{"formula": "ZrSnGe2O8", "sg": "P-1", "xc": "MACE-MPA-0 (machine-learned potential)", "remark": "doubtful: the cell and its end members may not have kept one structure", "alloy formation enthalpy from the P21/c parent compounds SnGeO₄ and ZrGeO₄ [meV per atom]": -1.369}